| Formula | System | Method | Remark | Molecular adsorption energy (negative if bound) [eV] |
|---|---|---|---|---|
| amorphous SiO2 with 4.1 OH per 100 Å² of surface | MoO2Cl2 adsorbed on a full inhibitor layer of (3-aminopropyl)triethoxysilane (bound by APTES + H* → SiC7H18NO2* + C2H6O; 1.4 per nm²), 1.45 nm² of surface per supercell | ωB97M-V//r2SCAN+rVV10 | not checked against measurements; one patch of a glass that a learned potential made; the slab has a lower form | -1.02 |